Calculated properties

- Os3RuP8 [C2/m]: PBEsol mean interatomic distance between ruthenium and its 6 nearest neighbouring atoms 2.358 Å, mean interatomic distance between osmium and its 6 nearest neighbouring atoms 2.363 Å
- Ba₄Sr [No. 87]: PBEsol E_f 0.00 eV/atom
- SnGe₄SeTe₄ [No. 8], I_{Te} (site 4 of 4), 1 out of 12: r2SCAN+rVV10 unit-cell edge length a 7.227 Å, lattice constant b 4.152 Å, lattice parameter c 18.28 Å, doped-site bond distance d_avg, averaged over the 3 nearest neighbours 3.075 Å, change in average atomic volume -0.078 %
- layered hexagonal aluminum nitride [No. 194], (101̄0) surface, 17.2 Å thick: PBE0@PBE electron affinity χ 2.00 eV; vs experiment: AlN (P63mc): electron affinity = 1.9 eV
- Al₂NP [No. 166]: PBEsol elastic stiffness coefficient c13 104.7 GPa, elastic stiffness coefficient c33 319.4 GPa, elastic stiffness coefficient c44 77.54 GPa, isotropic Poisson ratio (VRH) 0.336, polycrystalline longitudinal elastic wave velocity v_l 8.033 km/s, transverse acoustic velocity v_T in polycrystalline form 3.989 km/s
- HfSTe, Bi substituting for Te in a sheet, 25% Bi: r2SCAN density of states within about 0.4 eV of the Fermi energy 0.274 states/eV per atom
- Tl₂BiSbTe₄ [No. 2], Cd_{Tl}, 1 out of 8: PBEsol ΔE_sub 0.58 eV
- PtAgCu3 [R3m]: EAM (force field) bulk modulus B 141 GPa